Simulation summary

| Crystal | Symmetry | Case | Theory | Remark | Result |
|---|---|---|---|---|---|
| NbAl3 | I4/mmm | He trapped at a vacancy of Nb, He next to 12 Al, including the vacancy's formation, He taken from He gas, removed Nb referred to the pure element | r2SCAN+rVV10 on rescaled r2SCAN geometries | not checked against measurements | E_sol (no ZPE) 3.82 eV; solution energy with zero-point vibrational energy (ZPVE) evaluated at the r2SCAN level 3.90 eV |
| Ta4N5 | I4/m | Y at the Ta position | RPBE on r2SCAN geometries | not checked against measurements | heat of solution of yttrium (references: bulk Y and bulk Ta) -0.33 eV |